Computed values

Si(100)-(2×1):F with one F on each dimer atom, etch step (*Si)SiF3 → *SiF + SiF2(g) (SiF2 leaving; once the site has reacted with 2 F2), lateral cell area of 1.18 nm² / r²SCAN+rVV10 (remark: this method missed its lab check on desorption) / reaction energy (to the separated products) 2.53 eV / desorption energy of the gaseous product 0.38 eV